{"formula": "4H-SiC:Tl (P63mc, [Tl] = 1.3×10²¹ cm⁻³, 2.78% of C sites)", "case": "periodic array of neutral dopants, site beside 4 Si (hexagonal), at the undoped r2SCAN lattice, site symmetry 3m, no spin-orbit coupling", "xc": "DFT (r2SCAN)", "remark": "not checked against measurements; another form is close in energy, and other methods may prefer it", "calculated centroid of the second-lowest minority-spin impurity band in the band gap, measured from the valence band maximum [eV]": 1.64, "calculated onset of the second-lowest minority-spin impurity band within the bandgap above E_VBM [eV]": 1.32, "calculated E_top of the second-lowest minority-spin gap impurity band, referenced to EV [eV]": 2.40, "occupation of the second-lowest minority-spin in-gap impurity band [%]": 82, "thallium fraction of the 2nd-lowest minority-spin impurity band in the gap [%]": 32, "projected weight on the thallium dopant's neighbours of the second-lowest minority-spin impurity band in the band gap [%]": 27}